transfer of one bromine atom from adsorbed MoOBr3 to the Mo/N-terminated β-Mo2N(001) surface to leave adsorbed MoOBr2 by optB88-vdW//rev-vdW-DF2 (remark: the same calculation in rev-vdW-DF2 missed its lab check) -> E_a from the adsorbed reactant 0.21 eV
the reaction Mo(CH2CCH2)Cp(CO)2* → MoCp(CO)2* + CH2CCH2* on Mo(321) by optB88-vdW//rev-vdW-DF2 (remark: the same calculation in rev-vdW-DF2 missed its lab check; the barrier may be too low, as DFT didn't follow the whole path) -> E_a from the adsorbed reactant 1.12 eV
cleavage of hydrogen from surface-bound AlH2(CH3), with AlH(CH3) and H both staying adsorbed, on θ-CuAl2(001) terminated by aluminum by RPBE//rev-vdW-DF2 -> E_a from the adsorbed reactant 0.32 eV, E_TS relative to the gas-phase reactant -1.19 eV
the reaction Ti(NH)F3* → TiNF3* + H* on N/Ti-terminated TiN(100) by RPBE//rev-vdW-DF2 -> E_a from the adsorbed reactant 1.53 eV
ligand-dissociation step Ru(cyclo[CH2CHCHCHCHCH])* ⟶ Ru* + cyclo[CH2CHCHCHCHCH]* at the Ru(10-11) surface by rev-vdW-DF2 (remark: this method missed its lab check; the barrier may be too low, as DFT didn't follow the whole path) -> E_a from the adsorbed reactant 0.59 eV
reaction CH3CHC* → CH2CHC* + H* on Si-terminated ZrSi2(021) (axes c < a < b) by RPBE//rev-vdW-DF2 -> E_a from the adsorbed reactant 1.25 eV
SiI3CH2CHCH2_ad → SiI2CH2CHCH2_ad + I_ad on PtSi (011) (Si-terminated, axes b < a < c) by r²SCAN+rVV10//rev-vdW-DF2 (remark: the same calculation in rev-vdW-DF2 missed its lab check; the barrier may be too low, as DFT didn't follow the whole path) -> E_a from the adsorbed reactant 0.30 eV, E_TS relative to the gas-phase reactant -2.09 eV
reaction AlH3(N(CH3)3)* → AlH2(N(CH3)3)* + H* on Al/Ni-terminated NiAl(110) precovered with 2.4 acac per nm², 1.64 nm² cell, acac: acetylacetonate by rev-vdW-DF2 (remark: this method missed its lab check on clean surfaces' barriers) -> E_a from the adsorbed reactant 0.25 eV, E_TS relative to the gas-phase reactant -1.54 eV
splitting of chemisorbed SiF3 into adsorbed SiF2 and a fluorine adatom on Si-terminated MoSi2(112) with the tetragonal structure by rev-vdW-DF2 (remark: this method missed its lab check) -> E_a from the adsorbed reactant 0.39 eV
the reaction WO(Cp)* → W(Cp)* + O* on W(110) by r²SCAN+rVV10//rev-vdW-DF2 (remark: the same calculation in rev-vdW-DF2 missed its lab check; the barrier may be too low, as DFT didn't follow the whole path) -> E_a from the adsorbed reactant 0.79 eV
reaction Ru(CH3C(CH)C(CH2)CH3)(CO)3* → Ru(CO)3* + CH3C(CH)C(CH2)CH3* on Ru/Si-terminated CsCl-type RuSi(110) by r²SCAN+rVV10//rev-vdW-DF2 (remark: the same calculation in rev-vdW-DF2 missed its lab check; the barrier may be too low, as DFT didn't follow the whole path) -> E_a from the adsorbed reactant 0.51 eV
*CF2C(O)CHC(CF)O → *CC(O)CHC(CF2)O + *F over Cu(111) by optB88-vdW//rev-vdW-DF2 (remark: the same calculation in rev-vdW-DF2 missed its lab check) -> E_a from the adsorbed reactant 0.61 eV